Simulation summary

When Cu12Sn2SiGe in Fmm2 is calculated with RPBE (remark: doubtful: it includes the strain energy of another functional's geometry), the formation energy per atom is 0.02 eV atom⁻¹.
When ZnHg3S2Te2 in P3m1 is calculated with SevenNet-0 (machine-learned potential), the formation energy per atom is -0.24 eV atom⁻¹.